Computed values

When ZrTiTa<sub>2</sub> in F-43m, cubic is calculated with r²SCAN, the Zr 4d electron count per atom (filled states) is 3.2, the band center ε_4d − E<sub>F</sub> of occupied Zr states is -1.65 eV, the Ti 3d electron count per atom (filled states) is 2.8, the band center ε_3d − E<sub>F</sub> of occupied Ti states is -1.25 eV, the Ta 5d electron count per atom (filled states) is 4.1 and the band center ε_5d − E<sub>F</sub> of occupied Ta states is -1.52 eV.

When LaCu<sub>8</sub>Al<sub>4</sub> in I4/mmm, tetragonal is calculated with r²SCAN, the reflectivity (450 nm) is 57 %, the reflectivity (550 nm) is 56 %, the reflectivity (633 nm) is 62 % and the reflectivity (650 nm) is 64 %.

When Au<sub>8</sub>Ga<sub>2</sub>Si in C2/m, monoclinic is calculated with r²SCAN, the atomic volume is 18.0 A^3/atom.

We ran r²SCAN+U on Fe<sub>6</sub>O<sub>7</sub>F<sub>5</sub> in Pm, monoclinic and found that its elastic stiffness constant C<sub>44</sub> is 73.4 GPa, its elastic stiffness constant C<sub>55</sub> is 106 GPa, its elastic stiffness constant C<sub>66</sub> is 69.8 GPa, its elastic stiffness constant C<sub>15</sub> is 38.1 GPa, its elastic stiffness constant C<sub>25</sub> is 3.5 GPa and its elastic stiffness constant C<sub>35</sub> is 50.9 GPa.